First-principles data

BaBiSe2F (P4/nmm) was studied in r2SCAN+rVV10, where its formation energy equals -1.97 eV/atom. Within r2SCAN+U, NaTl2Ni2F7 (I4/mmm) is found to have a distance to the next valence band of its spin of 0.00 eV.